| compound | space group | functional | MLIP-relaxed volume [Å3/atom] | MLIP formation energy of the MLIP-relaxed structure [eV per atom] | ML-predicted energy above hull at the ML-relaxed geometry [meV atom⁻¹] |
|---|---|---|---|---|---|
| K2TlFe3O6 | P1 | a learned potential, which relaxed it where DFT didn't | 17.41 | -1.588 | 62 |
| RbCu₃SnAs₂ | Pnma | a learned potential, which relaxed it where DFT didn't | 21.66 | -0.136 | 95 |
| Mg₂NiH₇ | Fm3̄m | the learned potential PET-OMATPES, at its own relaxed structure and not DFT's | 6.66 | 0.032 | 231 |
| SrCoO₃H | P1 | a learned potential, which relaxed it where DFT didn't | 10.41 | -1.843 | 141 |
| CsNb₂ON₃ | Cm | the learned potential PET-MAD, at its own relaxed structure and not DFT's | 16.82 | -1.391 | 61 |
| Na₆Fe₄O₉ | P1 | a learned potential, which relaxed it where DFT didn't | 13.23 | -1.732 | 63 |
| Ti₆Ta₄N₅ | Amm2 | a learned potential, which relaxed it where DFT didn't | 12.51 | -1.170 | 84 |
| K₄VP₂I₂ | Cccm | the learned potential PET-OMATPES, at its own relaxed structure and not DFT's | 39.20 | -1.101 | 51 |
| TlFe₄S₄ | I4/mmm | the learned potential PET-OMATPES, at its own relaxed structure and not DFT's | 16.91 | -0.369 | 67 |
| BiCuSe₂ | Pmc2₁ | the learned potential PET-MAD, at its own relaxed structure and not DFT's | 26.16 | -0.252 | 81 |
| Mn2TiO2F4 | P42nm | a learned potential, which relaxed it where DFT didn't | 12.12 | -3.029 | 52 |
| monocalcium aluminate (CaAl₂O₄) | P2₁/m | the learned potential PET-MAD, at its own relaxed structure and not DFT's | 10.78 | -3.310 | 12 |
| Zr₃Nb₂BeGe₃ | P6₃/mcm | a learned potential, which relaxed it where DFT didn't | 16.87 | -0.705 | 28 |
| Sc₄Pd₇As₆ | Im3̄m | the learned potential PET-MAD, at its own relaxed structure and not DFT's | 16.76 | -0.881 | 86 |
| Na8Pd3O7 | P-6 | the learned potential PET-MAD, at its own relaxed structure and not DFT's | 13.15 | -1.160 | 109 |
| CuZrTi2S6 | R-3 | a learned potential, which relaxed it where DFT didn't | 18.28 | -1.372 | 44 |